* gaseous Ta(CH2Ph)Cl4⁻, doublet, anion of: (benzyl)tetrachlorotantalum: ωB97X-D3(BJ) largest Cl–Ta–Cl bond angle 175 degrees
* gaseous Ta(vinyl)Cl4, name: tetrachloro(vinyl)tantalum: ωB97X-D3(BJ) largest Cl–Ta–Cl bond angle 173 degrees
* gaseous TaEtCl4⁻, doublet, anion of: tetrachloro(ethyl)tantalum: ωB97X-D3(BJ) largest Cl–Ta–Cl bond angle 177 degrees